Compound  Symmetry  Theory  Calculated band gap E<sub>g</sub> [eV]
PbBe<sub>4</sub>SSe<sub>4</sub>  I-4m2, #119  HSE  1.01